DFT results

Calculations on Cu<sub>2</sub>GeTe<sub>2</sub>S in Cc (temperature: 300, grain: 20) with Boltzmann equation in r2SCAN+rVV10 yield a mean phonon Γ/ω at room temperature (r2SCAN BTE) of 2.24 % and a wave-like tunneling fraction of the lattice thermal conductivity at room temperature from the Boltzmann transport equation with r2SCAN of 3.32 %.

Calculations on BeAl<sub>2</sub>SiN<sub>4</sub> in Pc (temperature: 300) with HSE06 yield a maximum directional lattice thermal conductivity κ<sub>lat</sub> at room temperature with the HSE06 hybrid functional of 127.99 W/(m K), an isotopically pure mean κ<sub>L</sub> at room temperature (HSE06, BTE) of 120.81 W/(m K), a Γ<sub>4ph</sub>/Γ<sub>total</sub> of heat-carrying modes (300 K, BTE, HSE06) of 1.5 %, a κ-weighted median phonon MFP (HSE06, BTE, 300 K) of 249.0 nm, a κ<sub>ph</sub>(300 K) along a from HSE06 Boltzmann transport calculations of 127.31 W/(m K) and a lattice thermal conductivity κ<sub>b</sub> at room temperature from HSE06 BTE calculations of 105.02 W/(m K).

Calculations on CeZr<sub>6</sub>O<sub>14</sub> in Pmm2 with r2SCANh yield an optical dielectric constant of 5.02, a lowest optical phonon frequency at Γ of 34 cm⁻¹ and a frequency of the highest optical mode at the Γ point (LO–TO splitting included) of 760 cm⁻¹.

With r2SCAN+U, we obtain for Ni<sub>4</sub>Nb<sub>2</sub>O<sub>9</sub> in P-3c1 a net spin moment of 0.00 μB per atom.

With a thermal average over PBEsol's bands (fitted to HSE06's, with spin-orbit coupling), we obtain for Al2TeS2 in I41md a hole conductivity effective mass (HSE06 bands) of 2.824 m0.

Calculations on Zr<sub>3</sub>GeN<sub>2</sub> in P6<sub>3</sub>/mmc with r2SCAN yield a mean atomic volume of 14.5 Å^3/atom.

Calculations on Y<sub>2</sub>Zr<sub>2</sub>N<sub>3</sub> in R-3m with PBEsol (remark: the magnetic order is undecided) yield a max. atomic moment of 0.04 μB, a magnetization of 0.04 T and an unsigned degree of spin polarisation at E<sub>F</sub> of 21 %.

With HSE06+D3, we obtain for Tl2Se in P31m a calculated E<sub>g</sub> of 1.08 eV.